| Compound | Symmetry | Method | Remark | Highest-frequency Γ mode without LO–TO splitting [cm-1] |
|---|---|---|---|---|
| strontium barium arsenide (SrBa2As2) | P-3m1, no. 164 | DFT-PBEsol | without LO-TO splitting | 144 |